{"compound": "monoclinic ordered Ta3.5Nb0.5N3", "space_group": "C2/m, monoclinic", "method": "TM", "remark": "doubtful: it includes the strain energy of another functional's geometry", "energy relative to the composition-weighted average of Nb4N3 and Ta4N3 in their I4/mmm forms [meV/atom]": 1.987}